First-principles data

formula; symmetry; theory; formation energy from the elements [eV/atom]
NbCu2; P6/mmm; r2SCAN; -0.02